Relaxed structures from a DFT study of the aqueous oxidation of the Si-H bond of Si-H at a corner of a ten-atom cage cut from silicon and capped with H, as on a (111) face (a cluster model of silicon) by H2O2 with NH3; 3 further explicit waters, its parts already together, multistep oxidation

They can include metastable forms and fragments. Learned potentials proposed many of the starting structures.

The reactants' complex (27 H, 1 N, 5 O and 10 Si atoms, singlet), relaxed in B3LYP-D4 in a continuum of water:
43
pbc="F F F"
Si -0.126 0.044 1.305
Si 1.722 1.152 0.375
Si 3.695 0.218 1.238
Si 3.794 -2.066 0.701
Si 1.931 -3.164 1.617
Si -0.044 -2.235 0.753
Si -0.051 -2.491 -1.58
Si 1.798 -1.383 -2.51
H 1.785 -1.541 -3.994
Si 1.696 0.896 -1.957
Si 3.769 -2.308 -1.634
O -2.778 3.109 -0.48
O -4.085 3.188 0.127
N -1.228 3.828 1.547
O -4.318 0.864 1.468
O -2.656 0.857 -2.03
O -3.968 -0.975 -0.511
H -1.386 0.647 0.802
H -0.103 0.2 2.787
H 1.666 2.604 0.719
H 3.728 0.391 2.717
H 4.879 0.92 0.669
H 5.047 -2.659 1.254
H 1.945 -3.028 3.1
H 1.993 -4.616 1.29
H -1.227 -2.934 1.336
H -1.311 -1.943 -2.153
H 0.013 -3.94 -1.922
H 0.443 1.485 -2.51
H 2.847 1.621 -2.564
H 3.85 -3.752 -1.993
H 4.954 -1.624 -2.223
H -2.145 3.376 0.294
H -4.166 2.317 0.611
H -0.231 3.831 1.318
H -1.461 4.771 1.867
H -1.344 3.207 2.351
H -4.178 0.134 0.809
H -3.571 0.791 2.082
H -2.63 1.661 -1.454
H -1.729 0.655 -2.227
H -3.43 -0.389 -1.104
H -3.388 -1.719 -0.29

The products' complex (27 H, 1 N, 5 O and 10 Si atoms, singlet), relaxed in B3LYP-D4 in a continuum of water:
43
pbc="F F F"
Si -2.918 0.907 -3.436
Si -3.226 -0.946 -2.032
Si -4.6 -0.318 -0.237
Si -3.571 1.408 0.975
Si -3.262 3.25 -0.446
Si -1.879 2.638 -2.24
Si 0.191 1.89 -1.417
Si -0.036 0.03 0.019
H 1.744 -0.362 2.189
Si -1.144 -1.656 -1.209
Si -1.485 0.675 1.769
O 1.401 -0.478 0.582
O 1.994 -0.384 3.161
N 2.387 -2.941 0.643
O 3.671 0.537 -0.265
O 5.651 -0.841 0.997
O 4.076 -2.197 2.832
H -2.075 0.522 -4.604
H -4.233 1.37 -3.964
H -3.88 -2.049 -2.798
H -5.925 0.135 -0.744
H -4.835 -1.49 0.654
H -4.448 1.803 2.116
H -4.579 3.726 -0.957
H -2.641 4.374 0.312
H -1.682 3.814 -3.139
H 1.067 1.546 -2.576
H 0.853 3.02 -0.7
H -1.353 -2.862 -0.354
H -0.297 -2.092 -2.359
H -1.706 -0.467 2.704
H -0.87 1.774 2.571
H 2.787 0.157 0.028
H 3.392 -1.524 3.058
H 3.056 -2.876 1.441
H 1.683 -3.661 0.832
H 1.922 -1.977 0.544
H 4.958 -0.315 0.517
H 3.692 0.418 -1.226
H 2.253 0.524 3.377
H 6.27 -0.184 1.349
H 4.708 -1.712 2.25
H 2.891 -3.185 -0.215

An intermediate (27 H, 1 N, 5 O and 10 Si atoms, singlet), relaxed in B3LYP-D4 in a continuum of water:
43
pbc="F F F"
Si 3.8 2.278 -0.993
Si 2.651 0.267 -1.352
Si 2.857 -1.114 0.532
Si 2.081 0 2.444
Si 3.25 2.016 2.702
Si 2.806 3.358 0.833
Si 0.479 3.416 0.477
Si -0.808 1.32 0.161
H -2.058 2.145 0.086
Si 0.378 0.688 -1.78
Si -0.222 0.436 2.257
O -3.112 -0.306 0.652
O -1.97 -0.235 -0.248
N -1.057 -2.83 -0.174
O -3.146 -0.841 -2.628
O -4.402 -2.83 0.39
O -3.079 -3.499 -2.05
H 3.701 3.118 -2.223
H 5.249 2.012 -0.758
H 3.23 -0.44 -2.535
H 2.07 -2.365 0.321
H 4.281 -1.518 0.715
H 2.316 -0.871 3.635
H 2.788 2.686 3.953
H 4.711 1.758 2.856
H 3.437 4.7 1.022
H 0.295 4.348 -0.688
H -0.072 4.194 1.639
H 0.293 1.804 -2.768
H -0.155 -0.523 -2.469
H -0.933 -0.833 2.59
H -0.57 1.41 3.334
H -3.689 0.41 0.327
H -1.344 -1.813 -0.143
H -0.07 -2.911 -0.437
H -1.66 -3.3 -0.88
H -1.197 -3.26 0.745
H -4.05 -0.496 -2.573
H -2.711 -0.555 -1.782
H -4.06 -3.189 -0.453
H -3.964 -1.958 0.471
H -3.199 -4.099 -2.8
H -3.146 -2.576 -2.408
